crystal & symmetry & case & theory & result \\
\hline
CuPd2Fe & P4/mmm & uniaxially strained by -1.5% along [001] & DFT (PBEsol) & magnetic moment 0.88 μB/atom \\
HfZrHg2 & P4mm & - & MACE-MPA-0 (machine-learned potential) & volume 21.7 Å³/atom \\